Calculated properties

| Compound | Symmetry | System | Method | Remark | Result |
|---|---|---|---|---|---|
| Sn3PtS7Te | R3m | Cr substituting for Pt, 1 in 4 | DD-r²SCANH | doubtful: the k-mesh, or the interpolation on it, may be too coarse | calculated widest DOS gap near the Fermi level E_F 0.576 eV |
| SnTi2Pb3O9 | Pmm2 | Cl_{O} (site 6 of 6), substituted fraction x = 1/18 | DFT-r2SCAN | - | calculated widest DOS gap near the Fermi level E_F 1.638 eV; calculated energy gap between occupied and unoccupied states 0.000 eV |